Compound, Case, Method, Remark, Thermochemical onset at 0 K [eV]
dissociative ionization of gaseous RuF(CO) to RuF⁺ + CO + 2e⁻ by electron impact, -, ωB97M-V//ωB97X-D3(BJ), not checked against measurements, 9.99
the gas-phase dissociative ionization e⁻ + GeH2F2 → GeHF2 + H⁺ + 2 e⁻, -, B2GP-PLYP-D3(BJ)//ωB97X-D3(BJ), not checked against measurements, 17.07
formation of the WFCl₂⁺/Cl⁻ ion pair in electron collisions with free WFCl₃ molecules, -, r2SCAN-D4//ωB97X-D3(BJ), not checked against measurements; a ground state's spin is unsure, 8.52
gas-phase dissociative ionization e⁻ + TiCl3(acac) → TiCl3 + acac⁺ (rearranged) + 2 e⁻, acac: acetylacetonato, ωB97M-V//ωB97X-D3(BJ), not checked against measurements, 11.87
gas-phase dissociative ionization e⁻ + Si(OH)(OtBu) → Si(OH)⁺ + OtBu + 2 e⁻, -, r2SCAN-D4//ωB97X-D3(BJ), not checked against measurements, 11.43
formation of the NiCl(C₂H₄)⁺/Cl⁻ ion pair in electron collisions with free NiCl₂(C₂H₄) molecules, -, ωB97M-V//ωB97X-D3(BJ), not checked against measurements, 7.71
the gas-phase dissociative electron attachment e⁻ + iPr-fmd → CH3CHNCHNCH(CH3)2⁻ + CH3, "parent molecule: the neutral radical of the N,N'-diisopropylformamidinato ligand", ωB97M-V//ωB97X-D3(BJ), not checked against measurements, 1.15
formation of the IrH⁺/O⁻ ion pair in electron collisions with free Ir(O)H molecules, -, PBE0-D3(BJ)//ωB97X-D3(BJ), not checked against measurements, 12.06